DFT results

an O vacancy near the interface of monoclinic ZrO2(001) on amorphous SiO2, 6.2 Å into the amorphous SiO2 from interface 2, at a site bonded to 2 Si; HSE06 (remark: one site in one model; includes a wider rearrangement of the stack; not converged with the cell's size; this method missed its lab check); ε(+2/0) − E_VBM (monoclinic ZrO2) 2.76 eV; (+2/0) defect level below EC of monoclinic ZrO2 2.45 eV; thermodynamic charge-state transition energy (+2/0) measured from the valence band top of amorphous SiO2 3.37 eV; CTL (+2/0) depth below the a-SiO2 CBM 4.10 eV